Calculated properties

| compound | symmetry | system | method | remark | result |
|---|---|---|---|---|---|
| diamond cubic Si | Fd-3m, no. 227 | F_i-Au_Si associate, charge 0, spin 1, about Cs symmetry, nucleus: F with 1 Si at 1.62 Å, part of the defect, 3.01 Å from the atom with the most spin | r2SCAN on HSE06 geometries | the ground state is unsure; in a test radical the isotropic part was over 25% off the all-electron value | ¹⁹F isotropic hfc constant 0.75 MHz; ¹⁹F dipolar hyperfine coupling T (A∥ = A_iso + 2T) -1.57 MHz |
| 4H-SiC | P63mc | F on C's site next to a vacancy of Si, 4H polytype, charge +2, spin 3/2, on the hexagonal site of Si and the quasi-cubic site of C, about Cs symmetry, nucleus: F with 2 Si at 1.89 to 1.90 Å, part of the defect, 3.29 Å from the atom with the most spin | DD-PBE0 on HSE06 geometries | a state with opposed spins is lower; not HSE06's ground state | ¹⁹F isotropic hfc constant 4.14 MHz; ¹⁹F dipolar hyperfine coupling T (A∥ = A_iso + 2T) 4.33 MHz; integrated spin magnetization in the atom's Voronoi volume 0.023 electrons |
| quartz (SiO2) | P3221, no. 154 | Mg_Si-F_O associate, charge 0, spin 1/2, about C1 symmetry, nucleus: F with 1 Si at 1.63 Å and 1 Mg at 1.95 Å, part of the defect, 2.98 Å from the atom with the most spin | r2SCAN on HSE06 geometries | HSE06, which gave the structure, may spread the hole too far; in a test radical the isotropic part was over 25% off the all-electron value | ¹⁹F isotropic hfc constant -4.00 MHz; ¹⁹F dipolar hyperfine coupling T (A∥ = A_iso + 2T) 1.80 MHz |
| monoclinic HfO2 | P21/c | C on O's site next to interstitial F, charge 0, spin 1/2, on the O site with 3 Hf at a mean 2.08 Å, about C1 symmetry, nucleus: F with 3 Hf at 2.17 to 2.45 Å and 1 O at 2.48 Å, part of the defect, 2.53 Å from the atom with the most spin | r2SCAN on HSE06 geometries | a lower, rearranged state exists; in a test radical the isotropic part was over 25% off the all-electron value | ¹⁹F isotropic hfc constant 150 MHz; ¹⁹F dipolar hyperfine coupling T (A∥ = A_iso + 2T) 36.4 MHz |
| InGaZnO4 | P2/m | Sn on Ga's site next to interstitial F, Ga and Zn ordered in rows, charge +1, spin 1/2, about Cs symmetry, nucleus: F with 2 Zn at 1.95 Å and 1 Sn at 2.07 Å, part of the defect, 2.29 Å from the atom with the most spin | HSE06 | in a test radical the isotropic part was over 25% off the all-electron value | ¹⁹F isotropic hfc constant 103 MHz; ¹⁹F dipolar hyperfine coupling T (A∥ = A_iso + 2T) 44.1 MHz |